formula, space group, case, theory, result
trigonal HfZrTiN3 (hafnium zirconium titanium nitride), "P3m1, trigonal", "tin atom occupying a hafnium lattice site (Sn_Hf), 1 out of 4", DFT-PBEsol, length of lattice vector a 3.157 Å; c 7.669 Å; avg. dopant–NN distance (6 neighbors) 2.238 Å; relative variation of the volume per atom 1.592 %
monoclinic CrNbSe4 (chromium niobium selenide), "P2/m, monoclinic", -, rev-vdW-DF2, length of lattice vector a 5.919 Å; b 3.479 Å; c 6.148 Å; volumetric mass density 6.043 g/cc; mean NN distance 2.519 Å; conventional unit cell angle β 90.44 °
trigonal TaW2MoN4 (tantalum tungsten molybdenum nitride), "P3m1, trigonal", -, DFT-PBE, length of lattice vector a 2.869 Å; c 11.63 Å
tetragonal HfWO4 (hafnium tungsten oxide), "P4/mmm, tetragonal", "niobium atom occupying a hafnium lattice site (Nb_Hf), 1 out of 4", DFT-PBEsol, length of lattice vector a 3.526 Å; c 4.874 Å; avg. dopant–NN distance (8 neighbors) 2.159 Å; relative variation of the volume per atom -0.519 %